Calculations on SnSi2O6 (C2) (at 1.5 GPa) with rigid-ion Morse (force field) yield a cell volume per atom of 14.0 A^3/atom.

Calculations on ζ′-Ag2Ga with LDA yield a cell volume per atom of 15.7 A^3/atom.

With r2SCAN, we obtain for Zr3TaAl2C2 (P3m1, no. 156) (uniaxially strained by +0.75% along [0001]) a cell volume per atom of 16.5 A^3/atom.

With PBE, we obtain for Sn3SiGe4 (P3m1) (+1.5% biaxial strain in the (0001) plane) a cell volume per atom of 28.6 A^3/atom.